Computed values

Compound; Case; Method; Result
gaseous C6F5⁻; singlet, anion of: pentafluorophenyl radical; ωB97X-D3(BJ); "least positive Hirshfeld charge at a single C center -0.35 e; highest q_Hirshfeld among the C atoms -0.01 e; least positive Hirshfeld charge at a single F center -0.13 e; highest q_Hirshfeld among the F atoms -0.10 e"
gaseous C6F5; name: pentafluorophenyl radical; ωB97X-D3(BJ); "least positive Hirshfeld charge at a single C center -0.01 e; highest q_Hirshfeld among the C atoms 0.05 e; net charge on each F atom from Hirshfeld population analysis -0.04 e; min. Hirshfeld spin on one C atom -0.02; maximum Hirshfeld atomic spin population for C 0.79; unpaired spin population on each fluorine from Hirshfeld analysis 0.01"